Crystal	Symmetry	System	Theory	Result	experiment
hcp copper	-	-	optB88-vdW	density of states within about 0.2 eV of the Fermi level 0.315 states/eV per atom; mean Fermi velocity 10.04 10⁵ m/s; shear modulus (Hill average) 49.88 GPa; Young's modulus (Hill average) 134.8 GPa; energy relative to the fcc structure 5.67 meV/atom; Poisson's ratio (Hill average) 0.352	Cu (Fm-3m): shear modulus = 44 GPa (approximate value), Poisson's ratio = 0.343 (annealed); Cu (fcc, Fm-3m): Young's modulus = 125 GPa (298 K)
Y2Re2CSi2	C2/m	at 9 GPa	vdW-DF3-opt2	density of states within about 0.2 eV of the Fermi level 0.526 states/eV per atom	-